DFT results

r2SCAN shifted to the HSE06 gap run on vysotskite (PdS) finished: real part of the refractive index at 589 nm with the electric field perpendicular to c = 4.60, refractive index nc at 589 nm = 5.39
r2SCAN+U shifted to the HSE06 gap run on Cs4 Fe2 O5 (C2/c) finished: real part of the refractive index at 589 nm with the electric field 34° off the a axis = 1.80, refractive index nb at 589 nm = 1.91, refractive index at 589 nm at 52° to the c axis = 1.92
r2SCAN+U shifted to the HSE06 gap run on Cr1 O8 V1 W2 (Cmmm) finished: index of refraction along a at a wavelength of 589 nm = 3.36, refractive index nb at 589 nm = 2.59, refractive index nc at 589 nm = 2.69
r2SCAN shifted to the HSE06 gap run on Ag5 Br2 S4 Sb1 (Amm2) finished: index of refraction along a at a wavelength of 589 nm = 2.92, refractive index nb at 589 nm = 2.91, refractive index nc at 589 nm = 2.94
r2SCAN shifted to the HSE06 gap run on O14 S1 Te4 Y2 (P-1) finished: refractive index at 589 nm in a direction 18° from the b axis = 1.94, refractive index at 589 nm at 41° to the c axis = 2.01, real part of the refractive index at 589 nm with the electric field 19° off the a axis = 2.06
r2SCAN+U shifted to the HSE06 gap run on Ca1 Fe4 O6 (Cmcm) finished: index of refraction along a at a wavelength of 589 nm = 2.45, refractive index nb at 589 nm = 1.98, refractive index nc at 589 nm = 2.36
r2SCAN+rVV10 shifted to the HSE06 gap run on Bi3 Ce1 S8 Tl4 (R-3m) finished: real part of the refractive index at 589 nm with the electric field perpendicular to c = 3.42, refractive index nc at 589 nm = 3.53
r2SCAN+U shifted to the HSE06 gap run on Fe2CrO5 (C2/c) finished: refractive index nb at 589 nm = 2.89, refractive index at 589 nm at 31° to the c axis = 3.07, real part of the refractive index at 589 nm with the electric field 53° off the a axis = 3.40
r2SCAN shifted to the HSE06 gap run on Eu1 Ge1 O6 Sb1 (P312) finished: real part of the refractive index at 589 nm with the electric field perpendicular to c = 1.92, refractive index nc at 589 nm = 1.93
r2SCAN shifted to the HSE06 gap + spin-orbit coupling run on BiAlO3 (Pmc21) finished: index of refraction along a at a wavelength of 589 nm = 2.46, refractive index nb at 589 nm = 2.35, refractive index nc at 589 nm = 2.26
r2SCAN+rVV10 shifted to the HSE06 gap run on C8H4BrNO3 (Pna21) finished: index of refraction along a at a wavelength of 589 nm = 1.94, refractive index nb at 589 nm = 1.93, refractive index nc at 589 nm = 1.93
r2SCAN shifted to the HSE06 gap run on O6 Sr3 W1 (C2/m) finished: refractive index nb at 589 nm = 2.02, real part of the refractive index at 589 nm with the electric field 22° off the a axis = 2.03, refractive index at 589 nm at 56° to the c axis = 2.05